Calculated properties

Pd(001) on WO3(001) (monoclinic tungsten trioxide structure) / r2SCAN+rVV10 / interlayer distance at the interface: 1.65 Å
Sc2Si2O7(111) (thortveitite type) covered by Co(0001) / r2SCAN+rVV10 / interlayer distance at the interface: 1.49 Å
HfO2(001) (baddeleyite structure) covered by Nb(110) / r2SCAN+rVV10 / interlayer distance at the interface: 1.47 Å